Simulation summary

Within HSE06 hybrid DFT, the Al_C–V_C pair in C [Fd-3m] (charge 0, spin 1/2, about Cs symmetry, nucleus: C with 3 C at 1.51 to 1.53 Å and 1 Al at 1.98 Å, 4.04 Å from the atom with the most spin) is found to have a ¹³C hyperfine A-tensor eigenvalue closest to zero of 40.1 MHz, an intermediate-magnitude principal value of the ¹³C hyperfine tensor of 42.4 MHz, a ¹³C hyperfine principal value A_zz (largest in magnitude) of 93.2 MHz and a core contribution to A_iso(¹³C) of -19.1 MHz.
A Tc_Si center in 4H-SiC (4H polytype, charge +1, spin 1, on the quasi-cubic site of Si, about C3v symmetry, nucleus: C with 4 Si at 1.87 to 1.89 Å, 4.38 Å from the atom with the most spin, mean of 6 alike) was studied in HSE06 hybrid DFT, where its ¹³C hyperfine A-tensor eigenvalue closest to zero equals 0.61 MHz, its intermediate-magnitude principal value of the ¹³C hyperfine tensor equals 0.68 MHz, its ¹³C hyperfine principal value A_zz (largest in magnitude) equals 1.73 MHz and its core contribution to A_iso(¹³C) equals -0.16 MHz.